DFT results

crystal	space group	case	theory	remark	result
KCuH2	I-42d	neutral Cu vacancy, 32-atom cell, from the pure elements	TM	doubtful: it includes the strain energy of another functional's geometry	formation energy 0.80 eV
orthorhombic In$_{3}$AlSbAs$_{3}$	Amm2	-	LAK	doubtful: it includes the strain energy of another functional's geometry	formation energy from the elements -0.40 eV atom⁻¹